Calculated properties

N segregated at the Σ5 (310)[001] symmetric tilt grain boundary in fcc Rh, 1 solute atom per 0.91 nm²
functional: RPBE
remark: the same calculation in r2SCAN missed its lab check
impurity segregation energy at the preferred site with respect to an interstitial position in bulk Rh (negative = exothermic): -1.18 eV

O at the coincidence interface of Rh(111) with N-terminated WC-type TaN(0001), one solute atom per 1.00 nm², matched at 16:13 surface cells, rotated by 13.9°, TaN strained by 1.5% and 1.5%
functional: r²SCAN
remark: not checked against measurements; an idealized interface, with no sites tried inside the TaN
impurity segregation energy at the preferred site with respect to an interstitial position in bulk Rh (negative = exothermic): -1.25 eV

C at the coincidence interface of Rh(111) with O-terminated α-quartz SiO2(0001), one solute atom per 0.81 nm², matched at 13:4 surface cells, rotated by 13.9°, SiO2 strained by -1.5% and -1.5%
functional: GGA-PBEsol
remark: not checked against measurements; an idealized interface, with no sites tried inside the SiO2
impurity segregation energy at the preferred site with respect to an interstitial position in bulk Rh (negative = exothermic): -0.70 eV

H at the coherent interface of Rh(111) with Ru(0001), one solute atom per 0.75 nm², matched at 1:1 surface cells, rotated by 0°, Ru strained by -0.6% and -0.6%
functional: RPBE
remark: not checked against measurements; an idealized interface, with no sites tried inside the Ru
impurity segregation energy at the preferred site with respect to an interstitial position in bulk Rh (negative = exothermic): -0.04 eV